[Mo(OH)3(H2O)3]⁺(aq), distorted octahedral, triplet
functional: B3LYP-D4/C-PCM with no outer waters
smallest Mo–O bond length to a hydroxido ligand: 1.906 Å
Mo–OH bond length (max): 1.944 Å
min. Mo–water bond length: 2.149 Å
longest Mo–O(aqua) distance: 2.301 Å